First-principles data

Q: What does hybrid DFT (HSE06) give for orthorhombic AmCsNb2O7 in Pmc21?
A: The calculated Eg is 2.70 eV.

Task: estimate the DFT (r2SCAN) result for tetragonal AgSnZn in I4/mmm.
Answer: electric field gradient Vzz at Ag 0.91 ×10²¹ V/m², ηQ(Ag) 0.00, electric field gradient Vzz at Zn 0.16 ×10²¹ V/m², ηQ(Zn) 0.00, magnitude of the Zn quadrupole coupling constant 0.472 MHz and highest Zn NQR frequency 0.142 MHz